Computed values

O diffusion along the Σ11 (332)[1-10] symmetric tilt grain boundary in fcc Cu
functional: RPBE
remark: the same calculation in r2SCAN missed its lab check
E_seg relative to the most stable bulk Cu site (negative = bound): -0.84 eV